Simulation summary

| Formula | Space group | System | Functional | Remark | Reorganization energy in charge state -2, from the optimized geometry of charge state -3 [eV] | Reorganization energy in charge state -3, from the optimized geometry of charge state -2 [eV] |
|---|---|---|---|---|---|---|
| α-quartz silicon dioxide | P3₂21, trigonal | (Mg_Si–P_Si) defect complex, total magnetic moment 1 μB for q = -2 and 0 μB for q = -3 | HSE | one charge is never the lowest (negative U); the pair isn't bound at some charges; an unsure charge correction; such values missed their lab check | 2.91 | 2.82 |